Compound; Space group; Case; Method; Remark; Result
Ge(100)-2×1 surface saturated with H–Ge–Ge–OH dimers, all oriented the same way within a row; -; "F atom (bonded to Ge of the surface; accepting an H bond from O) of reacted XeF2 (split into Xe (with no bond to the surface) and 2 × F (on Ge)), adsorption density 0.78 nm⁻²"; r2SCAN ΔSCF on r2SCAN+rVV10 geometries; "not checked against measurements; other products may be lower"; "F 1s BE shift (reference: F attached to Xe in XeF2 vapor) -2.38 eV; F 1s BE shift, initial-state part (reference: F bonded to Xe in gas-phase XeF2) -0.56 eV; final-state contribution to the F 1s core-level shift relative to F bonded to Xe in gas-phase XeF2 -1.82 eV"
F-terminated m-HfO2(-111) (18.3 F nm⁻²); -; F atom (bonded to Hf of the surface) of reacted SF4 (split into F3S (with no bond to the surface) and F (on Hf)), adsorption density 0.76 nm⁻²; PBEsol ΔSCF on r2SCAN+rVV10 geometries; "not checked against measurements; the surface is metastable, as it has a lower form; other products may be lower"; F 1s core-electron binding-energy shift relative to molecular SF4 in the gas phase, F bound to S, mean over 4 atoms -2.45 eV
hexagonal lanthanum sesquioxide; P-3m1; N incorporated on the O sublattice complexed with F incorporated on the O sublattice, charge -2, on the O site with 6 La at 2.73 Å and the O site with 4 La at 2.37 to 2.45 Å, atom: F with 6 La at 2.70 to 2.98 Å, 5 O at 2.96 to 3.10 Å and 1 N at 3.11 Å, part of the defect; PBEsol ΔSCF on r2SCAN geometries; "such values missed their lab check, which had only other elements; less sure, as charge may have moved towards the hole"; F 1s core-level shift with respect to F_O in the +1 charge state -0.48 eV
monoclinic ZrO2; P21/c; F on O's site next to Ti on Zr's site, charge +1, on the O site with 3 Zr at 2.05 to 2.16 Å, atom: F with 1 Ti at 2.14 Å, 2 Zr at 2.21 to 2.30 Å and 5 O at 2.48 to 2.75 Å, part of the defect; r2SCAN ΔSCF; such values missed their lab check, which had only other elements; "F 1s core-level shift with respect to F_O in the +1 charge state -0.48 eV; initial-state component of the F 1s XPS chemical shift, referenced to fluorine substituting for oxygen in the +1 charge state -0.36 eV; final-state contribution to the F 1s core-level shift relative to F on the O site in charge state +1 -0.12 eV"
W(110)-(2×1)-O (θ = 1/2, 3-fold hollow sites); -; F atom (bonded to 3 W of the surface) of reacted MoF6 (split into F5Mo (on O and W) and F (on W)), adsorption density 0.88 nm⁻²; PBEsol ΔSCF on r2SCAN+rVV10 geometries; "not checked against measurements; other products may be lower"; F 1s BE shift (after adding the work function of the surface without adsorbates, reference: F attached to Mo in MoF6 vapor) -3.12 eV
clean (10-10)-oriented GaN surface; -; "F atom (bonded to Mo, and to Ga of the surface; F-Mo 2.10 Å, F-surface Ga 1.95 Å) of intact adsorbed MoF6, adsorption density 1.01 nm⁻²"; PBEsol ΔSCF on r2SCAN+rVV10 geometries; not checked against measurements; F 1s BE shift (reference: F attached to Mo in MoF6 vapor) -2.90 eV
bare (101) surface of anatase TiO2; -; "F atom (bonded to C; one of 4 alike) of intact adsorbed hexafluorobutadiene, adsorption density 0.86 nm⁻²"; r2SCAN ΔSCF on r2SCAN+rVV10 geometries; "not checked against measurements; at best metastable, as a reacted form is lower"; "F 1s BE shift from gas-phase C4F6 F bonded to C with a 1.31 Å F–C bond -0.30 eV; initial-state part of the F 1s shift (relative to F bonded to C in gaseous C4F6, F-C 1.31 Å) 0.67 eV; final-state (screening) part of the F 1s shift (relative to F bonded to C in gaseous C4F6, F-C 1.31 Å) -0.97 eV"
Si(100)-(2×1), with one OH and one H on each dimer, and every OH on the same side of the row; -; "F atom (bonded to Ta; F-Ta 1.85 Å) of intact adsorbed TaF5, coverage 0.85 per nm²"; PBEsol ΔSCF on r2SCAN+rVV10 geometries; "not checked against measurements; the surface is metastable, as it has a lower form; less sure, as electrons probably drifted into a level that the hole pulls down"; F 1s core-electron binding-energy shift relative to molecular TaF5 in the gas phase, F bound to Ta, mean over 5 atoms -2.33 eV
α-cristobalite SiO2(101) with 4.9 Si-CH3 per nm²; -; "F atom (in CHF2; bonded to C; one of 2 alike) of reacted CF2 (turned into CHF2 (with H from the slab, on C)), coverage 0.61 per nm²"; HSE06 ΔSCF on r2SCAN+rVV10 geometries; "not checked against measurements; other products may be lower"; F 1s BE shift (reference: F attached to C in CF2 vapor) -3.63 eV
uncovered (100) face of Si0.5Ge0.5, reconstructed into asymmetric dimers with primitive (2×2) periodicity; -; F atom (bonded to Si of the surface) of reacted BF3 (split into BF2 (on Ge) and F (on Si)), adsorption density 0.82 nm⁻²; HSE06 ΔSCF on r2SCAN+rVV10 geometries; "not checked against measurements; one random arrangement of the alloy; other products may be lower"; F 1s BE shift (reference: F attached to B in BF3 vapor) -4.60 eV
adsorbate-free Rh (111) facet; -; F atom (bonded to 2 Rh of the surface) of reacted ClF3 (split into Cl (on Rh) and 3 × F (on Rh)), adsorption density 1.01 nm⁻²; RPBE ΔSCF on r2SCAN+rVV10 geometries; "not checked against measurements; other products may be lower"; ΔEB(F 1s) + Φ(adsorbate-free surface), relative to the average over 3 F bonded to Cl in gaseous ClF3 -5.52 eV